Calculated properties

## (100)-oriented Ag1 Dy1 Te2 surface (P-42_1m, #113), 3.5 Å film
PBEsol+SOC results
density of states within about 0.2 eV of the Fermi energy: 1.569 states/eV per atom
maximum site-projected spin moment: 4.415 μB
maximum absolute m_orb over all atomic sites: 2.941 μB

## Ti2Pt2Pd (P4/mbm), (100) surface, 3.6 Å film
LDA results
density of states within about 0.2 eV of the Fermi energy: 1.433 states/eV per atom

## (110)-oriented Ag1 La1 Y1 Zn1 surface (F-43m, #216), 10.3 Å film
r2SCAN+SOC results
density of states within about 0.2 eV of the Fermi energy: 0.820 states/eV per atom

## (10-10)-oriented Nb2 Ru3 Ti1 surface (P-3m1, #164), 7.6 Å film
HSE06 results
density of states within about 0.2 eV of the Fermi energy: 0.586 states/eV per atom

## Co2 Pt7 (Fmmm, #69)
SOGGA results
density of states within about 0.2 eV of the Fermi energy: 1.084 states/eV per atom
spin polarization near EF: -38.08 %
maximum site-projected spin moment: 2.067 μB

## In1 La1 O1 (P4/nmm, #129)
HSE06 results
remark: doubtful
density of states within about 0.2 eV of the Fermi energy: 0.355 states/eV per atom

## (10-10)-oriented Ag1 In2 Ni2 surface (P-3m1, #164), 11.2 Å film
r2SCAN+rVV10 results
density of states within about 0.2 eV of the Fermi energy: 0.562 states/eV per atom

## (001)-oriented Ir1 Nb4 Ru5 surface (P-1, #2), 12.2 Å film
HSE06 results
density of states within about 0.2 eV of the Fermi energy: 0.484 states/eV per atom

## (100)-oriented Co1 Fe1 Sn4 surface (I422, #97), 9.5 Å film
PBEsol results
density of states within about 0.2 eV of the Fermi energy: 0.889 states/eV per atom
spin polarization near EF: -31.85 %
maximum site-projected spin moment: 1.908 μB

## (100)-oriented Ag4 Al5 surface (P-1, #2), 12.1 Å film
r²SCAN results
remark: doubtful
density of states within about 0.2 eV of the Fermi energy: 0.348 states/eV per atom

## (11-20)-oriented Ag1 Al4 Ge2 Y1 surface (R-3m, #166), 10.5 Å film
HISS results
density of states within about 0.2 eV of the Fermi energy: 0.311 states/eV per atom

## Cu4 Ni1 Pt4, slab cut parallel to the (001) plane, about 7 Å thick (on the ordered crystal's own axes)
r²SCAN results
density of states within about 0.2 eV of the Fermi energy: 0.970 states/eV per atom

## (100)-oriented Al1 Cu4 Ti2 W1 surface (P2_1/m, #11), 11.6 Å film
r2SCAN+SOC results
density of states within about 0.2 eV of the Fermi energy: 0.825 states/eV per atom

## (10-10)-oriented Al3 Ge2 Mn1 Y3 surface (P-62m, #189), 6.0 Å film
optB88-vdW results
remark: not the ground state
density of states within about 0.2 eV of the Fermi energy: 0.820 states/eV per atom
spin polarization near EF: -42.98 %
maximum site-projected spin moment: 2.717 μB

## (110)-oriented Nb5 Se4 surface (I4/m, #87), 7.0 Å film
PBEsol results
remark: doubtful: the average over energy may be far from the value at the Fermi level itself, and can even change the other way
density of states within about 0.2 eV of the Fermi energy: 0.718 states/eV per atom

## Au3Ag4Sn2 (C2/m)
r2SCAN+SOC results
density of states within about 0.2 eV of the Fermi energy: 0.321 states/eV per atom

## FeNi4Al (C2/m), (100) surface, 7.6 Å film
r²SCAN results
density of states within about 0.2 eV of the Fermi energy: 0.748 states/eV per atom
spin polarization near EF: -50.25 %
maximum site-projected spin moment: 3.020 μB

## ordered Zr0.75Ti0.25Te2 (R-3m, #166), freestanding sheet, 2 layers
r2SCAN+D3(BJ) results
remark: doubtful
density of states within about 0.2 eV of the Fermi energy: 0.203 states/eV per atom

## (110)-oriented Ba1 Cd1 surface (Pm-3m, #221), 11.7 Å film
HSE06 results
density of states within about 0.2 eV of the Fermi energy: 0.709 states/eV per atom

## (11-20)-oriented ordered Ti2Ga0.5Al0.5N surface (P-6m2, #187), 7.4 Å film
HSE06 results
density of states within about 0.2 eV of the Fermi energy: 0.391 states/eV per atom

## Sc1 Ti2 Zn6 (P6/mmm, #191)
r2SCAN+rVV10 results
density of states within about 0.2 eV of the Fermi energy: 0.739 states/eV per atom

## Ir1 Nb8 (I4/mmm, #139)
r²SCAN results
density of states within about 0.2 eV of the Fermi energy: 0.807 states/eV per atom

## (110)-oriented Pd4 Ru1 Sc5 surface (P4/mmm, #123), 4.6 Å film
PBEsol results
density of states within about 0.2 eV of the Fermi energy: 0.710 states/eV per atom

## Sr2MgNiIn6 (P-3m1), (10-10) surface, 12.0 Å film
r²SCAN results
remark: doubtful
density of states within about 0.2 eV of the Fermi energy: 0.529 states/eV per atom